First-principles data

crystal & space group & method & alloy formation enthalpy from the Pmc21 parent compounds SrCa3Ge2 and SrCa3Si2 [meV atom⁻¹] \\
\hline
Ca3 Ge1 Si1 Sr1 & Pm, #6 & N12 & 1.658 \\